{"formula": "C diffusion along the Σ3 (110) twist grain boundary in bcc Mo", "xc": "r2SCAN meta-GGA", "remark": "this method missed its lab check", "Em of interstitial C along [1-12] [eV]": 1.89, "Em of interstitial C along [1-1-1] [eV]": 2.05}
{"formula": "C diffusion along the coincidence interface of Cu(001) with TiN(001)", "case": "13:9 surface unit cells, twist angle 33.7°, in-plane strain in TiN of 1.5% and 1.5%", "xc": "r2SCAN meta-GGA", "remark": "this method missed its lab check; an idealized interface", "Em of interstitial C along [110] [eV]": 1.35, "Em of interstitial C along [-110] [eV]": 1.35}
{"formula": "C transport along the (11-21)/[1-100] symmetric tilt grain boundary in hexagonal close-packed Ru", "xc": "r2SCAN meta-GGA", "remark": "this method missed its lab check", "Em of interstitial C along [1-100] [eV]": 1.09, "Em of interstitial C along [11-2-6] [eV]": 1.09}